crystal	case	method	remark	result
amorphous InGaZnO_x (In/Ga/Zn molar ratio 4/1/1)	In atom (bonded to 6 O; 3.59 Å from the defect) at an O vacancy holding one H (charge -1; as H on metal; the missing O was bonded to 3 In and 1 Zn; nearest metals In at 1.9 Å, Zn at 2.2 Å, In at 2.3 Å, In at 2.5 Å and Ga at 3.2 Å)	HSE06 on r2SCAN geometries	such values missed their lab check, which had only other elements; a learned potential made the glass; it may ionize in a larger cell; metals trap two of the electrons, and in HSE06 such forms are almost never as stable as charge +1	¹¹⁵In quadrupolar coupling constant C_Q 205 MHz
Y,V-codoped polar orthorhombic ZrO$_2$ (Pca2₁) with 6.25% Y and 6.25% V on the cation sites	0 GPa, Zr$_{28}$Y$_2$V$_2$O$_{64}$ quasirandom supercell, single configuration, single domain, 1-axis on the long axis, 3-axis on the polarization vector as defined from cubic fluorite	r2SCAN+rVV10	not checked against measurements	elastic stiffness C$_{11}$ 281 GPa; elastic stiffness C$_{22}$ 334 GPa; elastic stiffness C$_{33}$ 367 GPa; elastic stiffness C$_{23}$ 114 GPa; elastic stiffness C$_{13}$ 92 GPa; elastic stiffness C$_{12}$ 104 GPa